Q: What does r²SCAN+D4 give for dibromine monoxide in I4₁/amd?
A: The ⁷⁹Br NQR frequency is 490.7 MHz.